DFT results

Within WC, tetragonal Mg₂CdZn₂Se₅ in #119 (remark: without LO-TO splitting) is found to have an ω_max(Γ) of 340 cm⁻¹.
tetragonal CsLiZnTe₂ in #119 was studied in PET-OMAD-S (machine-learned potential) (remark: without LO-TO splitting), where its ω_max(Γ) equals 333 cm⁻¹.
Within MACE-MPA-0+D3(BJ) (machine-learned potential), YAlB2O6 in R-3 (remark: without LO-TO splitting) is found to have an ω_max(Γ) of 1211 cm⁻¹.
monoclinic K₂Pt₄SeS₅ in #8 was studied in PET-OMat-S (machine-learned potential) (remark: without LO-TO splitting), where its ω_max(Γ) equals 339 cm⁻¹.
RbMnC3N3 in Fm-3m was studied in SevenNet-0 (machine-learned potential) (remark: without LO-TO splitting), where its ω_max(Γ) equals 1987 cm⁻¹.
Within HSE06, cubic Ag₇Al in #225 (remark: without LO-TO splitting) is found to have an ω_max(Γ) of 184 cm⁻¹.
orthorhombic Pd₄AuCuSn₂ in #47 (under biaxial strain of -3% in the (001) plane) was studied in r2SCAN (remark: without LO-TO splitting), where its ω_max(Γ) equals 217 cm⁻¹.
Within PET-MAD-S 1.6 (machine-learned potential), hexagonal LiTaTe₂ in #194 (remark: without LO-TO splitting) is found to have an ω_max(Γ) of 270 cm⁻¹.
Within EAM (force field), tetragonal Au₇Cu in #139 (remark: without LO-TO splitting) is found to have an ω_max(Γ) of 146 cm⁻¹.
Within PBEsol, monoclinic In₃Ga₂AlP₆ in #6 (remark: without LO-TO splitting) is found to have an ω_max(Γ) of 430 cm⁻¹.
Within PET-MAD-S 1.6 (machine-learned potential), tetragonal CaHfN₂ in #141 (remark: without LO-TO splitting) is found to have an ω_max(Γ) of 561 cm⁻¹.
hexagonal BaNiSe₃ in #194 was studied in PET-OMAD-S (machine-learned potential) (remark: without LO-TO splitting), where its ω_max(Γ) equals 253 cm⁻¹.